{"formula": "BaRh5As3", "sg": "Cmcm", "case": "(021) surface", "xc": "r2SCAN", "specific surface energy [J m-2]": 1.34}
{"formula": "ordered LiIn₀.₅Al₀.₅Te₂", "sg": "I4̄, No. 82", "xc": "r2SCAN+rVV10", "magnetization M [μB per atom]": 0.00}
{"formula": "β-manganese dioxide", "sg": "P4₂/mnm, No. 136", "xc": "r2SCAN", "magnetization M [μB per atom]": 0.00}
{"formula": "MnFe₂Co₃", "sg": "P4/mmm, No. 123", "case": "(101)-oriented surface", "xc": "r2SCAN", "specific surface energy [J m-2]": 2.78}
{"formula": "Ga₄SnSb₂Se", "sg": "I4̄2m, No. 121", "xc": "GW (G0W0@HSE06)", "theoretical energy band gap [eV]": 0.79}
{"formula": "rubidium tetrafluoroaluminate (RbAlF₄)", "sg": "P4/mbm, No. 127", "xc": "r2SCAN", "bulk modulus K [GPa]": 52}
{"formula": "Rb₂InGe₄As₇", "sg": "Cm, No. 8", "xc": "r2SCAN+rVV10", "magnetization M [μB per atom]": 0.00}
{"formula": "Ni2GeO4", "sg": "Fd-3m", "case": "gap: HSE06, wavelength: 589, thickness: 500", "xc": "r2SCAN+U with independent particles and HSE06's gap, at long wavelengths", "long-wavelength refractive index (IPA)": 1.99, "Δn(ω→0) in the IPA": 0.006}
{"formula": "CeMnH₄", "sg": "Cmcm, No. 63", "xc": "r2SCAN", "ρ_calc [g/cm^3]": 5.98, "E_hull (compound itself excluded from the hull) [meV/atom]": 58, "E_coh per atom [eV/atom]": 3.15}
{"formula": "Mg₂AlCr₃S₈", "sg": "R3̄m, No. 166", "case": "(011̄2)-oriented surface", "xc": "r2SCAN", "valence band maximum below the vacuum level [eV]": 5.88}
{"formula": "C15 lanthanum dialuminide", "xc": "derived from ABINIT (r2SCAN) and from the RPA on formation and cohesion (on r2SCAN's orbitals)", "RPA correction to the DFT formation energy [eV/atom]": 0.006}
{"formula": "Sc₄TiN₅", "sg": "C2/m, No. 12", "xc": "r2SCAN", "G [GPa]": 179, "Young's modulus of elasticity [GPa]": 426}